DFT results

Q: What does TASK on r2SCAN geometries give for diamond-structure Ge (Fd-3m) in which Si replaces 0.781% of the atoms (N_Si = 3.4×10²⁰ cm⁻³) (periodically doped with neutral impurities, r2SCAN cell parameters from before doping, excluding SOC, CB edge read at the L point) (remark: the same calculation in HSE06 missed its lab check; other states lie between the host-like edges; the band edge that is followed isn't the host's outermost in this method)?
A: The theoretical doped-minus-undoped band gap difference using the host-like band edges is 0.006 eV.

Q: What does TASK on r2SCAN geometries give for SnO2 (P42/mnm) with Ta on 3.12% of the Sn sites (8.6×10²⁰ cm⁻³) (periodic array of neutral dopants, at the undoped r2SCAN lattice, no spin-orbit coupling) (remark: the same calculation in HSE06 missed its lab check)?
A: The theoretical doped-minus-undoped band gap difference using the host-like band edges is 0.075 eV.